Calculated properties

Task: estimate the DFT-r2SCAN result for Sr6ScGa(BO3)6 [#148].
Answer: shear modulus 52.5 GPa, Young's modulus 134 GPa, Poisson ratio 0.27, density 4.33 g/cm³, hydrostatic bulk modulus 95.4 GPa and universal anisotropy index 0.36

Task: estimate the DFT-r2SCAN result for Ca2BiRhO6 [#14].
Answer: shear modulus 65.1 GPa, Young's modulus 170 GPa, Poisson ratio 0.31, density 6.49 g/cm³, hydrostatic bulk modulus 147 GPa and universal anisotropy index 0.32